Compound & Symmetry & Case & Method & Mean outward displacement of first-shell atoms from the defect site [Å] & Largest host-atom relaxation distance [Å] \\
\hline
In4GaAs3Sb2 & Cm & neutral Sb vacancy (next to 1 Ga and 3 In), 30-atom cell & r2SCAN meta-GGA & -0.329 & 0.570 \\
Cu2ZnSnS4 & P-42c & neutral S-on-Sn antisite, 32-atom cell & r2SCAN meta-GGA & 0.023 & 0.206 \\
Al5Co6Nb & Cmmm, no. 65 & neutral Co vacancy (next to 6 Al, 6 Co and 2 Nb), 36-atom supercell & DFT (PBEsol) & -0.023 & 0.119 \\
C6Si5Sn & Pmm2, no. 25 & neutral C vacancy (site 1 of 4), 72-atom supercell & r2SCAN meta-GGA & -0.032 & 0.211 \\
MgZrPdAg & F-43m & neutral Mg vacancy, 32-atom cell & r2SCAN meta-GGA & 0.001 & 0.043 \\
Ru9Ta2W & P4/mmm, no. 123 & neutral Ru vacancy (site 1 of 4), 48-atom supercell & r2SCAN meta-GGA & -0.019 & 0.043 \\
Cu4Si2Ti3 & P-62m, no. 189 & neutral Ti on the Cu site (9-fold site), 27-atom supercell & r2SCAN meta-GGA & 0.063 & 0.107 \\
ordered Sn6Ge0.5Si0.5O8 & P3m1, no. 156 & neutral Sn vacancy (site 3 of 4), 30-atom supercell & r2SCAN meta-GGA & 0.243 & 0.647 \\